DFT results

Formula & Case & Functional & Remark & Result \\
\hline
O vacancy near the interface of orthorhombic HfO$_{2}$(100) on amorphous SiO$_{2}$ & 0.3 Å beyond interface 1, inside orthorhombic HfO$_{2}$ & r²SCAN & one site in one model; a metastable level in HSE06; includes a wider rearrangement of the stack; the same calculation in HSE06 missed its lab check & transition level above valence band of orthorhombic HfO2 (+2/+1) 3.72 eV; transition level above valence band of orthorhombic HfO2 (+1/0) 2.17 eV \\
O vacancy near the interface of orthorhombic HfO$_{2}$(100) on amorphous Al$_{2}$O$_{3}$ & 1.0 Å from interface 2 in a-Al$_{2}$O$_{3}$, coordinated by 2 Al and 1 Hf & TASK & one site in one model; a lower structure may be missing; the same calculation in HSE06 missed its lab check & transition level above valence band of orthorhombic HfO2 (+2/+1) 3.02 eV \\